We ran DFT-r2SCAN on Ga-site Cu next to As-site Se in GaAs and found that its lowest calculated energy vs. the NN pair (charge -1, separation 4.7 Å) is 0.36 eV.

We ran DFT-r2SCAN on C-site N next to a Si-on-C antisite in 4H-SiC in P6₃mc, #186 and found that its lowest calculated energy vs. the NN pair (charge +1, separation 4.35 Å) is 0.07 eV and its lowest calculated energy vs. the NN pair (charge +1, separation 4.36 Å) is 0.07 eV.

When Al on Hf's site next to Ca on Hf's site in monoclinic HfO2 in P21/c is calculated with DFT-r2SCAN, the lowest calculated energy vs. the NN pair (charge -3, separation 4.54 Å) is 0.24 eV.

We ran DFT-r2SCAN on N-site As next to Ga-site Sc in GaN and found that its lowest calculated energy vs. the NN pair (charge 0, separation 3.23 Å) is -0.60 eV, its lowest calculated energy vs. the NN pair (charge 0, separation 3.73 Å) is -0.27 eV, its lowest calculated energy vs. the NN pair (charge 0, separation 3.74 Å) is -0.21 eV and its lowest calculated energy vs. the NN pair (charge 0, separation 4.54 Å) is -0.09 eV.